Computed values

Within DFT-r2SCAN, Na2F [P-3m1] (remark: doubtful) is found to have a c-axis ρe-ph at 300 K of 206.0 μΩ cm and an e-ph coupling constant of 0.095.

Ti2CSn MAX phase [P6_3/mmc] (uniaxial [0001] strain of +2%, laterally clamped) was studied in DFT-PBEsol (remark: doubtful: the result may have an error that comes from the set-up or the analysis), where its c-axis ρe-ph at 300 K equals 27.62 μΩ cm.

fcc Ca (biaxially strained by +2% in the (111) plane, cell otherwise fixed) was studied in DFT-r2SCAN (remark: doubtful), where its c-axis ρe-ph at 300 K equals 5.222 μΩ cm and its e-ph coupling constant equals 0.125. When unstrained Ca (Fm-3m) is measured, the resistivity is 3.5 μΩ cm (293 K).

Within DFT-PBEsol, Ta [Im-3m] (+1% biaxial strain in the (001) plane) is found to have a c-axis ρe-ph at 300 K of 12.56 μΩ cm and an electron mean free path (EMFP) at 300 K of 3.585 nm. In the lab, unstrained Ta (bcc, Im-3m) shows a resistivity of 13 μΩ cm (bulk).

Be [P63/mmc] (+2.4% uniaxial strain along [0001], other dimensions held) was studied in DFT-r2SCAN, where its c-axis ρe-ph at 300 K equals 4.693 μΩ cm and its electron mean free path (EMFP) at 300 K equals 67.01 nm. In the lab, unstrained Be (P63/mmc) shows a resistivity of 3.58 μΩ cm (single crystal, along c, at normal temperature).